First-principles data

PBEsol on rescaled r2SCAN geometries predicts that the V_N–F complex in Ti<sub>2</sub>AlN (P6<sub>3</sub>/mmc, No. 194) (remark: not checked against measurements) has a log₁₀(N<sub>vac</sub>/N<sub>host</sub>) for a trapped F fraction of 0.5 at T = 100 °C of -14.2, a log₁₀(N<sub>vac</sub>/N<sub>host</sub>) for a trapped F fraction of 0.5 at T = 400 °C of -8.0 and a log₁₀(N<sub>vac</sub>/N<sub>host</sub>) for a trapped F fraction of 0.5 at T = 800 °C of -5.1. DFT (r2SCAN) predicts that F trapped at a vacancy of C in Ta2C (P-3m1) (remark: not checked against measurements) has a log₁₀(N<sub>vac</sub>/N<sub>host</sub>) for a trapped F fraction of 0.5 at T = 100 °C of -15.3, a log₁₀(N<sub>vac</sub>/N<sub>host</sub>) for a trapped F fraction of 0.5 at T = 400 °C of -9.0 and a log₁₀(N<sub>vac</sub>/N<sub>host</sub>) for a trapped F fraction of 0.5 at T = 800 °C of -6.1.